Calculations on a fluorine interstitial adjacent to a hydrogen interstitial in baddeleyite (O2Zr) (charge -1, spin 1/2, about C1 symmetry, nucleus: Zr with 7 O at 2.05 to 2.28 Å, 5.74 Å from the atom with the most spin) with HSE06 (remark: not checked against measurements; this charge is never the stable one) yield an e²qQ/h (⁹¹Zr) of -22.9 MHz and a quadrupolar asymmetry parameter η_Q of 0.05.